Computed values

With r²SCAN+U, we obtain for Cr2NiGeO6 (Pnma) a largest atomic magnetic moment of 2.31 μB, a saturation magnetization of 0.00 T and an energy change from FM to the most stable non-FM ordering of -34 meV per magnetic atom.
With r²SCAN+rVV10, we obtain for Sn2SiO4 (I4_1/amd) a net magnetization of 0.00 Bohr magnetons per atom.
With r2SCAN, we obtain for Pt3Ni2 (I4/mmm) a net magnetization of 0.60 Bohr magnetons per atom.
With r2SCAN, we obtain for V7Nb5Sr8K4O36 (I-4m2) a net magnetization of 0.00 Bohr magnetons per atom.